a 4-layer stack of GaS in AbbA BccB CaaC BccB stacking, sites lettered from the bottom, anions in capitals
functional: optB86b-vdW
remark: not checked against measurements
change in average atomic-site electrostatic potential from layer 1 to layer 2 (numbered from the bottom up): -8.3 mV
change in average atomic-site electrostatic potential from layer 2 to layer 3 (numbered from the bottom up): -16.0 mV
change in average atomic-site electrostatic potential from layer 3 to layer 4 (numbered from the bottom up): 8.3 mV

GaN(10-10) + 12.2 H/nm² (adsorbed on the bare surface), reaction 1/2 H2(g) → H(surface), 0.99 nm² cell
functional: r²SCAN+rVV10
remark: not checked against measurements
ΔE_r averaged over coverage from 0 to this value: -0.95 eV
mean reaction energy between 8.1 nm⁻² and this coverage: -0.89 eV